CH₂CHO* on Mo(110) | r2SCAN+rVV10//rev-vdW-DF2 (remark: the same calculation in rev-vdW-DF2 missed its lab check) | E_f [CH₄(g)/H₂O(g)/H₂(g) reference] 0.73 eV
fluorine interstitial in low-density a-InGaZnO₄ with a density of 5.24 g cm⁻³, at a site where it rests at charge -1 as a fluoride ion, with F bonded to Ga at 2.00 Å, In at 2.13 Å, Fermi level at the conduction band minimum, against ½F2 | HSE06 (relaxed in HSE06) (remark: a learned potential made the glass; not checked against measurements; one site in one model) | formation energy in charge state -1 -3.51 eV
CH₃NC(C)O* on Ru(101̄1) | r2SCAN+rVV10//rev-vdW-DF2 (remark: the same calculation in rev-vdW-DF2 missed its lab check) | formation energy referenced to gas-phase CH₄, H₂O, NH₃ and H₂ 3.03 eV
N(CH3)2 adsorbed on Si-terminated NiSi2(111) | optB88-vdW//rev-vdW-DF2 (remark: the same calculation in rev-vdW-DF2 missed its lab check) | E_f [CH₄(g)/NH₃(g)/H₂(g) reference] 0.78 eV